First-principles data

With r²SCAN, we obtain for AuCoLa$_4$ in C2/c a states at the Fermi level of 0.98 per eV per atom. With r²SCAN, we obtain for Zr2Fe3Ga4 in Fmmm a states at the Fermi level of 0.34 per eV per atom. With r²SCAN, we obtain for SnSc$_2$P in R-3m a states at the Fermi level of 0.36 per eV per atom. With r²SCAN, we obtain for Pd$_2$BaP$_2$ in P4/mmm a states at the Fermi level of 0.20 per eV per atom.